With DFT (r2SCAN), we obtain for Au2NV (space group P3m1, No. 156) (remark: the magnetic order is undecided) a largest atomic moment of 0.44 μB, a magnetisation of 0.03 T, a size of the spin polarisation at Fermi level of 7 % and a lead of parallel spins over the best other order of 0.0 meV per magnetic atom. Calculations on MnO5ScTi (space group P2_1, No. 4) with r2SCAN+U yield a largest atomic moment of 3.29 μB, a magnetisation of 0.00 T and a lead of parallel spins over the best other order of -3 meV per magnetic atom. Calculations on Ba3MoOSe4 (space group P-1) with DFT (r2SCAN) yield a largest atomic moment of 1.38 μB, a magnetisation of 0.00 T and a lead of parallel spins over the best other order of -29 meV per magnetic atom. With DFT (r2SCAN), we obtain for ErFeZn2 (space group C2/m, No. 12) (remark: 4f moments left out) a largest atomic moment of 2.90 μB, a magnetisation of 0.45 T and a size of the spin polarisation at Fermi level of 17 %. Calculations on AsFePd (space group I-4m2, No. 119) with DFT (r2SCAN) yield a largest atomic moment of 2.98 μB, a magnetisation of 0.00 T, a size of the spin polarisation at Fermi level of 0.00 % and a lead of parallel spins over the best other order of -252.9 meV per magnetic atom. With DFT (r2SCAN), we obtain for A15 GeNb3 (space group Pm-3n, No. 223) (remark: the magnetic order is undecided) a largest atomic moment of 0.09 μB, a magnetisation of 0.09 T, a size of the spin polarisation at Fermi level of 9 % and a lead of parallel spins over the best other order of 1 meV per magnetic atom. Calculations on FeO2Tl (space group P6_3mc, No. 186) with DFT (r2SCAN) yield a largest atomic moment of 3.54 μB, a magnetisation of 0.00 T and a lead of parallel spins over the best other order of -339.4 meV per magnetic atom. With DFT (r2SCAN), we obtain for Li2NbO6Ru (space group R-3, No. 148) a largest atomic moment of 1.44 μB, a magnetisation of 0.00 T and a lead of parallel spins over the best other order of -133 meV per magnetic atom. Calculations on Mn2BeAl (space group F-43m) with OFR2 yield a largest atomic moment of 1.11 μB, a magnetisation of 0.00 T, a size of the spin polarisation at Fermi level of 0.00 % and a lead of parallel spins over the best other order of -33 meV per magnetic atom. With DFT (r2SCAN), we obtain for FePdW2 (space group P-1, No. 2) (remark: the magnetic order is undecided) a largest atomic moment of 3.40 μB, a magnetisation of 0.65 T, a size of the spin polarisation at Fermi level of 33 % and a lead of parallel spins over the best other order of 0.0 meV per magnetic atom. With hybrid DFT (HSE06), we obtain for CrO (space group P4_2/mmc, No. 131) a largest atomic moment of 2.89 μB and a magnetisation of 0.00 T. Calculations on CoFe17Mg6NO31 (space group P1, No. 1) with DFT (r2SCAN) yield a largest atomic moment of 3.91 μB, a magnetisation of 1.13 T and a lead of parallel spins over the best other order of -183 meV per magnetic atom. Calculations on Bi2Fe2O7 (space group P1) with r2SCAN+U (remark: the magnetic order is undecided) yield a largest atomic moment of 3.89 μB, a magnetisation of 0.67 T, a size of the spin polarisation at Fermi level of 100 % and a lead of parallel spins over the best other order of 2 meV per magnetic atom. With DFT (r2SCAN), we obtain for Cu2O6W (space group P2_1, No. 4) a largest atomic moment of 0.67 μB, a magnetisation of 0.12 T and a lead of parallel spins over the best other order of -31 meV per magnetic atom. Calculations on SiY8 (space group P4/mmm, No. 123) with DFT (r2SCAN) yield a largest atomic moment of 0.62 μB, a magnetisation of 0.00 T, a size of the spin polarisation at Fermi level of 0.00 % and a lead of parallel spins over the best other order of -32 meV per magnetic atom. With DFT (r2SCAN), we obtain for TiCr2In (space group I4/mmm) a largest atomic moment of 2.58 μB, a magnetisation of 0.00 T and a size of the spin polarisation at Fermi level of 0.00 %. With DFT (r2SCAN), we obtain for Mn4OsIrPd4 (space group Amm2) (remark: the magnetic order is undecided) a largest atomic moment of 3.87 μB, a magnetisation of 0.06 T, a size of the spin polarisation at Fermi level of 18 % and a lead of parallel spins over the best other order of -197 meV per magnetic atom. Calculations on Na2SnRuO6 (space group P21/c) with DFT (r2SCAN) yield a largest atomic moment of 1.09 μB, a magnetisation of 0.21 T and a lead of parallel spins over the best other order of 34 meV per magnetic atom. With DFT (r2SCAN), we obtain for Co2CuY (space group R-3m, No. 166) a largest atomic moment of 1.58 μB, a magnetisation of 0.45 T, a size of the spin polarisation at Fermi level of 22 % and a lead of parallel spins over the best other order of 7 meV per magnetic atom. Calculations on Mo2TcNi3Si3 (space group Pnma) with DFT (r2SCAN) (remark: the magnetic order is undecided) yield a largest atomic moment of 0.27 μB, a magnetisation of 0.00 T, a size of the spin polarisation at Fermi level of 0.00 % and a lead of parallel spins over the best other order of -3 meV per magnetic atom. With r2SCAN+U, we obtain for Ni3O8P2 (space group P2_1/c, No. 14) a largest atomic moment of 1.75 μB, a magnetisation of 0.00 T and a lead of parallel spins over the best other order of -6 meV per magnetic atom. Calculations on CaFeSn(PO4)3 (space group R3c) with r2SCAN+U yield a largest atomic moment of 4.05 μB, a magnetisation of 0.00 T and a lead of parallel spins over the best other order of -17 meV per magnetic atom. With r2SCAN+U, we obtain for O6TiVZr (space group Pna2_1, No. 33) (remark: the magnetic order is undecided) a largest atomic moment of 0.75 μB, a magnetisation of 0.12 T and a lead of parallel spins over the best other order of 0.0 meV per magnetic atom. With r2SCAN+rVV10, we obtain for BS3SeV (space group C2/m, No. 12) (remark: the magnetic order is undecided) a largest atomic moment of 1.15 μB, a magnetisation of 0.00 T, a size of the spin polarisation at Fermi level of 0.00 % and a lead of parallel spins over the best other order of -2 meV per magnetic atom. Calculations on ZnRu2O5 (space group Cmcm) with DFT (r2SCAN) yield a largest atomic moment of 1.05 μB, a magnetisation of 0.00 T and a lead of parallel spins over the best other order of -3 meV per magnetic atom. With DFT (r2SCAN), we obtain for CuF3Tl (space group I4/mcm, No. 140) a largest atomic moment of 0.72 μB, a magnetisation of 0.00 T and a lead of parallel spins over the best other order of -60 meV per magnetic atom. Calculations on AsFTi2 (space group P2_1/m, No. 11) with r2SCAN+rVV10 (remark: the magnetic order is undecided) yield a largest atomic moment of 0.55 μB, a magnetisation of 0.03 T, a size of the spin polarisation at Fermi level of 15 % and a lead of parallel spins over the best other order of -1 meV per magnetic atom. With r2SCAN+U+rVV10, we obtain for F2SeW (space group P3, No. 143) (remark: the magnetic order is undecided) a largest atomic moment of 1.51 μB and a magnetisation of 0.06 T. Calculations on AsCo2Mn (space group P4/nmm, No. 129) with DFT (r2SCAN) yield a largest atomic moment of 3.85 μB, a magnetisation of 0.51 T, a size of the spin polarisation at Fermi level of 56 % and a lead of parallel spins over the best other order of -54 meV per magnetic atom. With r2SCAN+U+rVV10, we obtain for Ga2SnVO4 (space group P2/c) (remark: the magnetic order is undecided) a largest atomic moment of 1.50 μB, a magnetisation of 0.00 T, a size of the spin polarisation at Fermi level of 0.00 % and a lead of parallel spins over the best other order of -7 meV per magnetic atom. Calculations on Au2CmBr5 (space group P-1, No. 2) with r2SCAN+rVV10 yield a largest atomic moment of 6.76 μB, a magnetisation of 0.00 T and a lead of parallel spins over the best other order of -2 meV per magnetic atom. With r2SCAN+U, we obtain for Ba2NiO5Pd (space group P-1, No. 2) a largest atomic moment of 0.89 μB, a magnetisation of 0.00 T and a lead of parallel spins over the best other order of -3 meV per magnetic atom.